Calculated properties

- interstitial oxygen in the subsurface region of stepped Ir(211), O coverage of 1.4 atoms/nm², most favorable site 2.15 to 4.3 Å beneath the surface: rev-vdW-DF2 vibrational frequency of O in the fixed host (lowest of three modes) 596 cm⁻¹, vibrational frequency of O in the fixed host (middle of three modes) 629 cm⁻¹, vibrational frequency of O in the fixed host (highest of three modes) 671 cm⁻¹